Computed values

Ag₂As₂S₃Te₂Se (Cm) was studied in r2SCAN (remark: doubtful: it includes the strain energy of another functional's geometry), where its energy of formation equals 0.01 eV/atom. A neutral O self-interstitial (Oᵢ) in Zr₂GeSiO₈ (I-4) (24-atom simulation cell) was studied in PBE0@PBE, where its calculated widest gap near the Fermi level equals 6.844 eV and its calculated gap between filled and empty levels equals 6.844 eV.